We ran HSE06 on Cd4SnTe5 [I4/mmm, no. 139] (same cell size and shape as Ca4SnTe5) and found that its calculated band gap is 0.00 eV.

We ran HISS+SOC on Ag2SnSeTe2 [Cmc21, no. 36] and found that its calculated band gap is 0.64 eV.

When BaPbWO6 [P312, no. 149] (at 6 GPa) is calculated with HSE06, the calculated band gap is 2.68 eV.

We ran r2SCAN on CoNi [R-3m, no. 166] and found that its calculated band gap is 0.00 eV.

When Li2LaAlO4 [I-42m, no. 121] is calculated with WC, the calculated band gap is 4.60 eV.

We ran HSE06 on ordered Sc0.5In0.5N [R-3m, no. 166] (+1.6% (0001) biaxial strain) and found that its calculated band gap is 3.07 eV.

When NiZrO3 [R-3, no. 148] ((10-10) biaxial strain, ε_∥ = +1.5%, ε_⊥ = 0) is calculated with LDA, the calculated band gap is 0.67 eV.

We ran SCAN0 on Mg2SiO4 (magnesium orthosilicate) [Imma, no. 74] and found that its calculated band gap is 7.05 eV. Experimentally, Mg2SiO4 (forsterite, Pnma) has a band gap of 8.7 eV (300 K, normal-incidence specular reflectance).

When Li2Zn2AsP [Cm, no. 8] is calculated with HSE06, the calculated band gap is 1.71 eV.

We ran HSE06 on CsLiSO4 (cesium lithium sulfate) [F-43m, no. 216] (same cell size and shape as CsLiSeO4) and found that its calculated band gap is 6.63 eV.

When Mg5CdS3Se3 [Pmm2, no. 25] is calculated with HISS, the calculated band gap is 2.44 eV.

We ran PBE0 on BaGa2Se2Te2 [Cccm, no. 66] and found that its calculated band gap is 2.61 eV.

We ran HSE12s on Hf4Nb4ZnIn [Cmmm] and found that its calculated band gap is 0.00 eV.

When LaNiZnGe2 [I-4m2, no. 119] is calculated with HISS+SOC, the calculated band gap is 0.00 eV.

When KS (dipotassium disulfide) [P63/mmc, no. 194] is calculated with HSE06, the calculated band gap is 2.67 eV.

We ran PBEsol on Ag2CuSbSe4 [I-4, no. 82] and found that its calculated band gap is 0.00 eV.

When AgTlGeF6 [P312] (-4.5% biaxial strain in the (0001) plane, other dimensions held) is calculated with DD-r2SCANH, the calculated band gap is 7.14 eV.

When Sc4PSe3 [Pm-3m, no. 221] (-2% (111) biaxial strain) is calculated with PBEsol, the calculated band gap is 0.00 eV.

We ran DD-RSH-CAM+SOC on SrBi2O6 [P-31m] and found that its calculated band gap is 4.25 eV. In the lab, it shows an optical gap of 1.93 eV (diffuse reflectance).

When In3Ga3AlAs7 [R3m, no. 160] is calculated with PBEsol, the calculated band gap is 0.00 eV.

When Cs3Rb3Cl2Br4 [C2, no. 5] is calculated with HSE06, the calculated band gap is 5.48 eV.

When CoNiAs [P4/nmm, no. 129] is calculated with HSE03, the calculated band gap is 0.00 eV.

When CaGe2O5 [P-1] is calculated with HSE06, the calculated band gap is 4.62 eV.

We ran DD-RSH-CAM+SOC on Li2Ta2SeS3 [P3m1] and found that its calculated band gap is 1.09 eV.